DFT results

[r²SCAN+U+rVV10] WSe₆ICl₆ in P1̄: nearest neighbours (Se–Se) = 2.29 Å, nearest neighbours (W–Cl) = 2.33 Å, nearest neighbours (Se–I) = 2.76 Å
[r2SCAN] Ag3Al4 in C2/m: nearest neighbours (Ag–Al) = 2.75 Å